non-crystalline In-Zn oxide of metal composition In:Zn = 1:3, O atom (bonded to 4 Zn; 3.73 Å from the defect) at interstitial H (charge -1; as a hydroxyl; nearest metals Zn at 2.3 Å, Zn at 2.5 Å, Zn at 2.6 Å, In at 2.7 Å and Zn at 3.0 Å) by r2SCAN (remark: not checked against measurements; a learned potential made the glass; it may ionize in a larger cell; metals trap two of the electrons, and in HSE06 such forms are almost never as stable as charge +1; without the cell's charged background, about 0.2 eV higher per unit of positive charge; with the core hole its sign may differ) -> initial-state O 1s core-level shift (CLS) from the mean O binding energy in the defect-free film 0.27 eV, initial-state contribution to the O 1s binding energy shift, referenced to the same atom with no defect present 0.08 eV
non-crystalline In–Ga–Zn oxide with [In]:[Ga]:[Zn] = 2:2:1, O atom (bonded to 3 In and 1 Ga; 3.06 Å from the defect) at interstitial H (charge -1; as a hydroxyl; nearest metals Zn at 2.4 Å, In at 2.7 Å, In at 2.8 Å, Ga at 2.9 Å and In at 3.1 Å) by r2SCAN (remark: not checked against measurements; a learned potential made the glass; metals trap two of the electrons, and in HSE06 such forms are almost never as stable as charge +1; without the cell's charged background, about 0.2 eV higher per unit of positive charge; with the core hole its sign may differ) -> initial-state O 1s core-level shift (CLS) from the mean O binding energy in the defect-free film 0.03 eV, initial-state contribution to the O 1s binding energy shift, referenced to the same atom with no defect present -0.04 eV
underdense amorphous InGaZnO4 of density 4.75 g/cm³, O atom (bonded to 1 Ga and 2 Zn; 2.74 Å from the defect) at an O vacancy (charge +2; the missing O was bonded to 1 In, 1 Ga and 1 Zn; nearest metals Zn at 2.0 Å, In at 2.3 Å, Ga at 2.9 Å, Zn at 3.2 Å and Ga at 3.3 Å) by r2SCAN (remark: not checked against measurements; a learned potential made the glass; without the cell's charged background, about 0.2 eV higher per unit of positive charge; with the core hole its sign may differ) -> initial-state O 1s core-level shift (CLS) from the mean O binding energy in the defect-free film 0.88 eV, initial-state contribution to the O 1s binding energy shift, referenced to the same atom with no defect present 0.30 eV
non-crystalline In–Ga–Zn oxide with [In]:[Ga]:[Zn] = 10:1:1, O atom (bonded to 2 In and 1 Ga; 2.84 Å from the defect) at interstitial H (charge -1; as H on metal; nearest metals In at 1.8 Å, In at 2.1 Å, Ga at 2.9 Å, In at 3.6 Å and In at 3.7 Å) by r2SCAN (remark: not checked against measurements; a learned potential made the glass; usually not the lowest form at this charge; without the cell's charged background, about 0.2 eV higher per unit of positive charge; with the core hole its sign may differ) -> initial-state O 1s core-level shift (CLS) from the mean O binding energy in the defect-free film -0.63 eV, initial-state contribution to the O 1s binding energy shift, referenced to the same atom with no defect present -0.33 eV
amorphous In-Ga-Zn oxide (In:Ga:Zn = 1:3:2), O atom (bonded to 1 In and 3 Ga; 3.33 Å from the defect) at interstitial H (charge -1; as a hydroxyl; nearest metals Zn at 2.4 Å, Zn at 2.5 Å, Ga at 2.5 Å, Zn at 2.8 Å and In at 3.1 Å) by r2SCAN (remark: not checked against measurements; a learned potential made the glass; metals trap two of the electrons, and in HSE06 such forms are almost never as stable as charge +1; includes a lasting rearrangement of the glass; without the cell's charged background, about 0.2 eV higher per unit of positive charge; with the core hole its sign may differ) -> initial-state O 1s core-level shift (CLS) from the mean O binding energy in the defect-free film 0.12 eV, initial-state contribution to the O 1s binding energy shift, referenced to the same atom with no defect present -0.02 eV
non-crystalline In–Ga–Zn oxide with [In]:[Ga]:[Zn] = 1:1:4, O atom (bonded to 1 In and 2 Zn; 3.47 Å from the defect) at interstitial H (charge +1; as a hydroxyl; nearest metals Zn at 2.4 Å, Zn at 2.4 Å, Zn at 2.5 Å, Zn at 2.7 Å and Zn at 2.8 Å) by r2SCAN (remark: not checked against measurements; a learned potential made the glass; without the cell's charged background, about 0.2 eV higher per unit of positive charge; with the core hole its sign may differ) -> initial-state O 1s core-level shift (CLS) from the mean O binding energy in the defect-free film -0.69 eV, initial-state contribution to the O 1s binding energy shift, referenced to the same atom with no defect present -0.04 eV
amorphous In-Ga-Zn oxide (In:Ga:Zn = 2:3:1), O atom (bonded to 2 In, 1 Ga and 1 Zn; 3.19 Å from the defect) at an O vacancy holding one H (charge +1; as H on metal; the missing O was bonded to 1 In and 2 Ga; nearest metals Ga at 2.0 Å, In at 2.0 Å, Ga at 2.4 Å, Ga at 3.5 Å and Zn at 3.5 Å) by r2SCAN (remark: not checked against measurements; a learned potential made the glass; without the cell's charged background, about 0.2 eV higher per unit of positive charge; with the core hole its sign may differ) -> initial-state O 1s core-level shift (CLS) from the mean O binding energy in the defect-free film 0.49 eV, initial-state contribution to the O 1s binding energy shift, referenced to the same atom with no defect present -0.06 eV
model 3 of the SiO2/Si(001) interface, model's only O atom bonded to one H and one Si in the amorphous SiO2 in a stack by PBEsol on HSE06 geometries (remark: atoms' shifts narrowly missed their lab check; one small model of the interface) -> O 1s ΔBE (initial state) vs. the a-SiO2 interior average -0.60 eV
non-crystalline In–Ga–Zn oxide with [In]:[Ga]:[Zn] = 3:1:1, O atom (bonded to 2 In and 1 Ga; 3.55 Å from the defect) at interstitial H (charge -1; as H on metal; nearest metals In at 1.8 Å, In at 2.2 Å, Ga at 2.9 Å, In at 3.0 Å and Zn at 3.7 Å) by r2SCAN (remark: not checked against measurements; a learned potential made the glass; usually not the lowest form at this charge; includes a lasting rearrangement of the glass; without the cell's charged background, about 0.2 eV higher per unit of positive charge; with the core hole its sign may differ) -> initial-state O 1s core-level shift (CLS) from the mean O binding energy in the defect-free film 0.01 eV, initial-state contribution to the O 1s binding energy shift, referenced to the same atom with no defect present -0.15 eV
amorphous In-Ga-Zn oxide (In:Ga:Zn = 4:2:3), O atom (bonded to 1 In, 1 Ga and 2 Zn; 3.68 Å from the defect) at an O vacancy holding one H (charge +1; as H on metal; the missing O was bonded to 3 In and 1 Zn; nearest metals In at 2.1 Å, In at 2.3 Å, Zn at 2.3 Å, In at 2.4 Å and Zn at 3.2 Å) by r2SCAN (remark: not checked against measurements; a learned potential made the glass; without the cell's charged background, about 0.2 eV higher per unit of positive charge; with the core hole its sign may differ) -> initial-state O 1s core-level shift (CLS) from the mean O binding energy in the defect-free film 0.93 eV, initial-state contribution to the O 1s binding energy shift, referenced to the same atom with no defect present 0.04 eV
non-crystalline Ga-Zn oxide of metal composition Ga:Zn = 5:1, O atom (bonded to 2 Ga and 1 Zn; to 3 Ga and 1 Zn without the defect; 1.41 Å from the defect) at interstitial H (charge +1; as a hydroxyl; nearest metals Ga at 2.3 Å, Ga at 2.4 Å, Zn at 2.4 Å, Ga at 2.7 Å and Ga at 2.8 Å) by r2SCAN (remark: not checked against measurements; a learned potential made the glass; without the cell's charged background, about 0.2 eV higher per unit of positive charge; with the core hole its sign may differ) -> initial-state O 1s core-level shift (CLS) from the mean O binding energy in the defect-free film -0.17 eV, initial-state contribution to the O 1s binding energy shift, referenced to the same atom with no defect present -0.06 eV
non-crystalline In-Ga oxide of metal composition In:Ga = 2:1, O atom (bonded to 2 In and 1 Ga; 2.80 Å from the defect) at interstitial H (charge -1; as a hydroxyl; nearest metals Ga at 2.4 Å, In at 2.4 Å, Ga at 2.4 Å, In at 2.7 Å and Ga at 2.7 Å) by r2SCAN (remark: not checked against measurements; a learned potential made the glass; the structure isn't a minimum in HSE06; metals trap two of the electrons, and in HSE06 such forms are almost never as stable as charge +1; without the cell's charged background, about 0.2 eV higher per unit of positive charge; with the core hole its sign may differ) -> initial-state O 1s core-level shift (CLS) from the mean O binding energy in the defect-free film -0.53 eV, initial-state contribution to the O 1s binding energy shift, referenced to the same atom with no defect present -0.29 eV
non-crystalline Ga-Zn oxide of metal composition Ga:Zn = 1:5, O atom (bonded to 3 Zn; 1.80 Å from the defect) at interstitial H (charge -1; as a hydroxyl; nearest metals Zn at 2.4 Å, Zn at 2.4 Å, Zn at 2.6 Å, Zn at 2.6 Å and Zn at 3.3 Å) by r2SCAN (remark: not checked against measurements; a learned potential made the glass; it may ionize in a larger cell; metals trap two of the electrons, and in HSE06 such forms are almost never as stable as charge +1; includes a lasting rearrangement of the glass; without the cell's charged background, about 0.2 eV higher per unit of positive charge; with the core hole its sign may differ) -> initial-state O 1s core-level shift (CLS) from the mean O binding energy in the defect-free film -0.18 eV, initial-state contribution to the O 1s binding energy shift, referenced to the same atom with no defect present 0.19 eV
amorphous In-Ga-Zn oxide (In:Ga:Zn = 1:3:6), O atom (bonded to 1 In, 1 Ga and 1 Zn; 2.84 Å from the defect) at an O vacancy holding one H (charge -1; as H on metal; the missing O was bonded to 1 Ga and 2 Zn; nearest metals Ga at 1.5 Å, Zn at 1.7 Å, Zn at 1.8 Å, Zn at 2.7 Å and Ga at 3.3 Å) by r2SCAN (remark: not checked against measurements; a learned potential made the glass; metals trap two of the electrons, and in HSE06 such forms are almost never as stable as charge +1; without the cell's charged background, about 0.2 eV higher per unit of positive charge; with the core hole its sign may differ) -> initial-state O 1s core-level shift (CLS) from the mean O binding energy in the defect-free film -0.21 eV, initial-state contribution to the O 1s binding energy shift, referenced to the same atom with no defect present 0.21 eV
non-crystalline In-Ga oxide of metal composition In:Ga = 3:1, O atom (bonded to 4 In; 3.49 Å from the defect) at an O vacancy (charge 0; the missing O was bonded to 4 In; nearest metals In at 1.8 Å, In at 2.2 Å, In at 2.3 Å, In at 2.4 Å and Ga at 3.6 Å) by r2SCAN (remark: not checked against measurements; a learned potential made the glass; with the core hole its sign may differ) -> initial-state O 1s core-level shift (CLS) from the mean O binding energy in the defect-free film -0.17 eV, initial-state contribution to the O 1s binding energy shift, referenced to the same atom with no defect present -0.06 eV
non-crystalline In-Zn oxide of metal composition In:Zn = 1:1, O atom (bonded to 3 In and 1 Zn; 2.89 Å from the defect) at an O vacancy holding two H (charge 0; as two H on metals; the missing O was bonded to 4 In; nearest metals In at 2.1 Å, In at 2.1 Å, In at 2.3 Å, In at 2.5 Å and In at 3.5 Å) by r2SCAN (remark: not checked against measurements; a learned potential made the glass; includes a lasting rearrangement of the glass; with the core hole its sign may differ) -> initial-state O 1s core-level shift (CLS) from the mean O binding energy in the defect-free film 0.34 eV, initial-state contribution to the O 1s binding energy shift, referenced to the same atom with no defect present -0.01 eV
amorphous In-Ga-Zn oxide (In:Ga:Zn = 3:1:2), O atom (bonded to 2 In and 1 Zn; 2.72 Å from the defect) at an O vacancy holding two H (charge 0; as two H on metals; the missing O was bonded to 2 In, 1 Ga and 1 Zn; nearest metals In at 2.1 Å, In at 2.1 Å, Ga at 2.3 Å, Zn at 2.8 Å and Ga at 3.3 Å) by r2SCAN (remark: not checked against measurements; a learned potential made the glass; includes a lasting rearrangement of the glass; with the core hole its sign may differ) -> initial-state O 1s core-level shift (CLS) from the mean O binding energy in the defect-free film -0.45 eV, initial-state contribution to the O 1s binding energy shift, referenced to the same atom with no defect present 0.22 eV
non-crystalline In-Zn oxide of metal composition In:Zn = 1:5, O atom (bonded to 1 In and 3 Zn; 2.96 Å from the defect) (the lower in shift of 2 such) at an O vacancy holding one H (charge +1; as H on metal; the missing O was bonded to 4 Zn; nearest metals Zn at 1.9 Å, Zn at 2.0 Å, Zn at 2.0 Å, Zn at 2.8 Å and Zn at 3.1 Å) by r2SCAN (remark: not checked against measurements; a learned potential made the glass; without the cell's charged background, about 0.2 eV higher per unit of positive charge; with the core hole its sign may differ) -> initial-state O 1s core-level shift (CLS) from the mean O binding energy in the defect-free film 0.08 eV, initial-state contribution to the O 1s binding energy shift, referenced to the same atom with no defect present -0.08 eV
non-crystalline Ga-Zn oxide of metal composition Ga:Zn = 2:1, O atom (bonded to 3 Ga and 1 Zn; to 2 Ga and 1 Zn without the defect; 2.88 Å from the defect) at an O vacancy holding one H (charge +1; as H on metal; the missing O was bonded to 2 Ga and 1 Zn; nearest metals Ga at 1.8 Å, Zn at 2.0 Å, Ga at 2.5 Å, Zn at 3.1 Å and Ga at 3.3 Å) by r2SCAN (remark: not checked against measurements; a learned potential made the glass; without the cell's charged background, about 0.2 eV higher per unit of positive charge; with the core hole its sign may differ) -> initial-state O 1s core-level shift (CLS) from the mean O binding energy in the defect-free film 0.22 eV, initial-state contribution to the O 1s binding energy shift, referenced to the same atom with no defect present -0.10 eV
non-crystalline In–Ga–Zn oxide with [In]:[Ga]:[Zn] = 1:1:2, O atom (bonded to 2 In and 2 Zn; 2.92 Å from the defect) at an O vacancy holding two H (charge +2; as one H on metal and a hydroxyl; the missing O was bonded to 1 In and 3 Zn; nearest metals Zn at 2.0 Å, Zn at 2.0 Å, In at 2.1 Å, Zn at 2.4 Å and Zn at 3.6 Å) by r2SCAN (remark: not checked against measurements; a learned potential made the glass; without the cell's charged background, about 0.2 eV higher per unit of positive charge; with the core hole its sign may differ) -> initial-state O 1s core-level shift (CLS) from the mean O binding energy in the defect-free film -0.06 eV, initial-state contribution to the O 1s binding energy shift, referenced to the same atom with no defect present 0.10 eV
non-crystalline In–Ga–Zn oxide with [In]:[Ga]:[Zn] = 1:2:1, O atom (bonded to 4 In; 2.58 Å from the defect) at an O vacancy (charge +2; the missing O was bonded to 2 In and 1 Ga; nearest metals Ga at 2.0 Å, In at 2.0 Å, In at 2.9 Å, In at 3.4 Å and Ga at 3.5 Å) by r2SCAN (remark: not checked against measurements; a learned potential made the glass; includes a lasting rearrangement of the glass; without the cell's charged background, about 0.2 eV higher per unit of positive charge; with the core hole its sign may differ) -> initial-state O 1s core-level shift (CLS) from the mean O binding energy in the defect-free film 0.34 eV, initial-state contribution to the O 1s binding energy shift, referenced to the same atom with no defect present 0.44 eV
non-crystalline In–Ga–Zn oxide with [In]:[Ga]:[Zn] = 2:1:2, O atom (bonded to 1 Ga and 3 Zn; 3.31 Å from the defect) at an O vacancy holding one H (charge +1; as H on metal; the missing O was bonded to 2 In and 2 Zn; nearest metals Zn at 1.8 Å, Zn at 1.9 Å, In at 2.2 Å, In at 2.6 Å and Ga at 3.4 Å) by r2SCAN (remark: not checked against measurements; a learned potential made the glass; without the cell's charged background, about 0.2 eV higher per unit of positive charge; with the core hole its sign may differ) -> initial-state O 1s core-level shift (CLS) from the mean O binding energy in the defect-free film -0.13 eV, initial-state contribution to the O 1s binding energy shift, referenced to the same atom with no defect present 0.03 eV
amorphous In2O3, O atom (bonded to 4 In; 3.49 Å from the defect) at an O vacancy (charge +2; the missing O was bonded to 3 In; nearest metals In at 2.4 Å, In at 2.6 Å, In at 2.8 Å, In at 3.8 Å and In at 3.9 Å) by r2SCAN (remark: not checked against measurements; a learned potential made the glass; without the cell's charged background, about 0.2 eV higher per unit of positive charge; with the core hole its sign may differ) -> initial-state O 1s core-level shift (CLS) from the mean O binding energy in the defect-free film 0.75 eV, initial-state contribution to the O 1s binding energy shift, referenced to the same atom with no defect present 0.35 eV
non-crystalline In–Ga–Zn oxide with [In]:[Ga]:[Zn] = 3:2:1, O atom (bonded to 2 In and 1 Ga; 3.19 Å from the defect) at interstitial H (charge -1; as a hydroxyl; nearest metals Zn at 2.3 Å, In at 2.5 Å, Ga at 2.6 Å, In at 2.8 Å and In at 3.4 Å) by r2SCAN (remark: not checked against measurements; a learned potential made the glass; it may ionize in a larger cell; metals trap two of the electrons, and in HSE06 such forms are almost never as stable as charge +1; without the cell's charged background, about 0.2 eV higher per unit of positive charge; with the core hole its sign may differ) -> initial-state O 1s core-level shift (CLS) from the mean O binding energy in the defect-free film -0.41 eV, initial-state contribution to the O 1s binding energy shift, referenced to the same atom with no defect present 0.06 eV